First-principles data

According to SevenNet-l3i5 (machine-learned potential), the (100) facet of Hf<sub>2</sub>PdCu<sub>2</sub> [P4/mbm] (t<sub>film</sub> = 13.6 Å) has a surface formation energy of 1.5 J m-2.